Calculations on Sc2IrCd (space group Pmmm) with DFT (r2SCAN) yield a net magnetization of 0.00 μ_B/atom.

Calculations on Rb2K3CuAs2 (space group P63/mmc) with DFT (r2SCAN) yield a net magnetization of 0.00 μ_B/atom.

Calculations on YbZn2 (space group Imma) with DFT (r2SCAN) yield a net magnetization of 0.00 μ_B/atom.

With DFT (PBEsol), we obtain for orthorhombic CaVO3 (space group Pnma) (remark: the magnetic order is undecided) a net magnetization of 0.01 μ_B/atom.

With r2SCAN+rVV10, we obtain for Er2MgSe4 (space group Fd-3m) (remark: 4f moments left out) a net magnetization of 0.00 μ_B/atom.

Calculations on YSbSe3 (space group R3m) with rev-vdW-DF2 yield a net magnetization of 0.00 μ_B/atom.

Calculations on WFe15P64 (space group P1) with DFT (r2SCAN) yield a net magnetization of 0.00 μ_B/atom.

With DFT (r2SCAN), we obtain for Ni2PtSi4 (space group R-3m) a net magnetization of 0.00 μ_B/atom.

Calculations on PbNdO (space group P4/nmm) with vdW-DF-cx (remark: 4f moments left out) yield a net magnetization of 0.00 μ_B/atom.

Calculations on La15BiGa16O48 (space group R32) with hybrid DFT (HSE06) yield a net magnetization of 0.00 μ_B/atom.

Calculations on Cu3SbTe4 (space group I-42m) with r2SCAN+rVV10 yield a net magnetization of 0.00 μ_B/atom.

With r2SCAN+U, we obtain for Sr5Mn5O13 (space group P4/m) a net magnetization of 0.00 μ_B/atom.